Computed values

crystal; system; functional; minimum Mo-O distance between adsorbate Mo and surface O [Å]; shortest donor-H-to-acceptor distance in O-H···Cl hydrogen bonds from the surface [Å]; largest Mo-Cl bond length change, adsorbed minus free molecule [Å]; largest Mo-O bond length change, adsorbed minus free molecule [Å]
MoO₂Cl₂ on hydroxylated β-phase Ga₂O₃(010), 5.8 terminal and 5.8 bridging OH per nm²; molecular adsorption, coverage 0.73 nm⁻²; r2SCAN+rVV10; 2.26; 2.17; 0.170; 0.006